Computed values

Compound & Symmetry & Theory & Mean atomic volume [Å³ per atom] \\
\hline
MnRhCuZn & I$\bar{4}$m2, no. 119 & DFT-r2SCAN & 13 \\
In$_3$NpBr$_6$ & P2$_1$/c, no. 14 & r2SCAN+U & 37 \\
Eu$_2$PdGe & Amm2, no. 38 & DFT-r2SCAN & 26 \\
C$_{18}$H$_{14}$F$_6$N$_2$ & P2$_1$/c, no. 14 & r2SCAN+rVV10 & 10 \\
K$_2$TlI$_3$ & Immm, no. 71 & r2SCAN+rVV10 & 43 \\
Rb$_3$Cd$_2$MnBr$_9$ & P$\bar{3}$m1, no. 164 & r2SCAN+U+rVV10 & 32 \\
YSc2Ga4 & Immm & DFT-r2SCAN & 20 \\
Ba$_3$SrCa & Cmcm, no. 63 & DFT-r2SCAN & 59 \\
C14H22O4 & P21 & r2SCAN+rVV10 & 8 \\
PtAuTe4 & C2/m & r2SCAN+rVV10 & 26 \\
LaICl2 & P21/m & r2SCAN+rVV10 & 30 \\
RbLiRhF6 & P312 & DFT-r2SCAN & 16 \\